Simulation summary

harmonic transition-state theory on RPBE//rev-vdW-DF2 gives *NH₂NH → *NH₂ + *NH on β-Mo₂N(001) (Mo/N-terminated) a log10 kf(200 °C) in s⁻¹ of 8.2, a log10 kf(300 °C) in s⁻¹ of 9.1, a log10 kf(400 °C) in s⁻¹ of 9.8 and a log10 of the reverse rate constant in s⁻¹ at 300 °C, per site at unit coverages of -7.6.